DFT results

r2SCAN predicts that the (010) surface of ZnGaAlAs2Se (Pmn21) has an E_surf of 0.36 J/m^2.
r2SCAN predicts that the (110) face of CsScS2 (C2/c, #15) has an E_surf of 0.11 J/m^2.
r²SCAN+rVV10 gives the (1-10) face of Tl4Sb4TeS7 (P1, #1) an E_surf of 0.31 J/m^2.
r2SCAN gives the (351) face of Nb6BiSb (Fmmm, #69) an E_surf of 1.41 J/m^2.